Computed values

crystal; space group; case; functional; remark; result
LiTaO3; R3c; LiNbO3-type structure, in hydrostatic tension; GGA-PBEsol; -; hydrostatic tensile stress (at 8% mean linear strain) 10.0 GPa
TiN; Fm-3m; triaxial tension, σ_1 = σ_2 = σ_3; RPBE; past the first instability in r2SCAN; "hydrostatic tensile stress (at 18% mean linear strain) 43.9 GPa; hydrostatic tensile stress (at 20% mean linear strain) 43.2 GPa"
CoSi2; Fm-3m; fluorite-type structure, in hydrostatic tension; GGA-PBEsol; -; "hydrostatic tensile stress (at 12% mean linear strain) 28.3 GPa; hydrostatic tensile stress (at 14% mean linear strain) 28.7 GPa; hydrostatic tensile stress (at 16% mean linear strain) 28.7 GPa; hydrostatic tensile stress (at 18% mean linear strain) 28.2 GPa; hydrostatic tensile stress (at 20% mean linear strain) 27.6 GPa"
Ga2O3; C2/m; β-gallia-type structure, axes b < c < a, β = 104°, in hydrostatic tension; GGA-PBEsol; past the first instability in r2SCAN; "hydrostatic tensile stress (at 4% mean linear strain) 15.4 GPa; hydrostatic tensile stress (at 4.5% mean linear strain) 16.6 GPa; hydrostatic tensile stress (at 4.8% mean linear strain) 16.9 GPa"
WSi2; I4/mmm; C11b phase, hydrostatic tensile loading; RPBE; -; "hydrostatic tensile stress (at 0.8% mean linear strain) 4.78 GPa; hydrostatic tensile stress (at 2% mean linear strain) 11.0 GPa; hydrostatic tensile stress (at 4% mean linear strain) 19.1 GPa; hydrostatic tensile stress (at 6% mean linear strain) 24.8 GPa; hydrostatic tensile stress (at 8% mean linear strain) 28.7 GPa"
Ge; Fd-3m; in hydrostatic tension; RPBE; -; "hydrostatic tensile stress (at 0.8% mean linear strain) 1.25 GPa; hydrostatic tensile stress (at 2% mean linear strain) 2.78 GPa; hydrostatic tensile stress (at 4% mean linear strain) 4.78 GPa; hydrostatic tensile stress (at 6% mean linear strain) 6.18 GPa; hydrostatic tensile stress (at 8% mean linear strain) 7.13 GPa; hydrostatic tensile stress (at 10% mean linear strain) 7.73 GPa"
Ta; Im-3m; in hydrostatic tension; GGA-PBEsol; past the first instability in r2SCAN; "hydrostatic tensile stress (at 8% mean linear strain) 30.9 GPa; hydrostatic tensile stress (at 10% mean linear strain) 34.3 GPa; hydrostatic tensile stress (at 12% mean linear strain) 36.5 GPa; hydrostatic tensile stress (at 14% mean linear strain) 37.9 GPa; hydrostatic tensile stress (at 16% mean linear strain) 38.5 GPa; hydrostatic tensile stress (at 18% mean linear strain) 38.5 GPa"
Ru; P63/mmc; triaxial tension, σ_1 = σ_2 = σ_3; RPBE; -; "hydrostatic tensile stress (at 0.8% mean linear strain) 6.65 GPa; hydrostatic tensile stress (at 2% mean linear strain) 15.1 GPa; hydrostatic tensile stress (at 4% mean linear strain) 25.9 GPa; hydrostatic tensile stress (at 6% mean linear strain) 33.3 GPa; hydrostatic tensile stress (at 8% mean linear strain) 38.1 GPa"
GaN; P63mc; wurtzite phase, under negative hydrostatic pressure; RPBE; -; "hydrostatic tensile stress (at 11% mean linear strain) 24.2 GPa; hydrostatic tensile stress (at 11.5% mean linear strain) 24.3 GPa"
NiAl; Pm-3m; triaxial tension, σ_1 = σ_2 = σ_3; GGA-PBEsol; -; "hydrostatic tensile stress (at 0.8% mean linear strain) 3.96 GPa; hydrostatic tensile stress (at 2% mean linear strain) 9.05 GPa; hydrostatic tensile stress (at 4% mean linear strain) 15.8 GPa; hydrostatic tensile stress (at 6% mean linear strain) 20.6 GPa; hydrostatic tensile stress (at 8% mean linear strain) 24.0 GPa"
Cu; Fm-3m; triaxial tension, σ_1 = σ_2 = σ_3; r²SCAN; -; "hydrostatic tensile stress (at 0.8% mean linear strain) 3.63 GPa; hydrostatic tensile stress (at 2% mean linear strain) 8.28 GPa; hydrostatic tensile stress (at 4% mean linear strain) 14.1 GPa; hydrostatic tensile stress (at 6% mean linear strain) 18.1 GPa; hydrostatic tensile stress (at 8% mean linear strain) 20.7 GPa; hydrostatic tensile stress (at 10% mean linear strain) 22.3 GPa"
Rh; Fm-3m; triaxial tension, σ_1 = σ_2 = σ_3; RPBE; past the first instability in r2SCAN; "hydrostatic tensile stress (at 10% mean linear strain) 31.6 GPa; hydrostatic tensile stress (at 12% mean linear strain) 32.4 GPa; hydrostatic tensile stress (at 14% mean linear strain) 32.3 GPa; hydrostatic tensile stress (at 16% mean linear strain) 31.5 GPa"
Al; Fm-3m; triaxial tension, σ_1 = σ_2 = σ_3; r²SCAN; -; "hydrostatic tensile stress (at 0.8% mean linear strain) 2.10 GPa; hydrostatic tensile stress (at 2% mean linear strain) 4.82 GPa; hydrostatic tensile stress (at 4% mean linear strain) 8.33 GPa; hydrostatic tensile stress (at 6% mean linear strain) 10.8 GPa; hydrostatic tensile stress (at 8% mean linear strain) 12.4 GPa; hydrostatic tensile stress (at 10% mean linear strain) 13.2 GPa"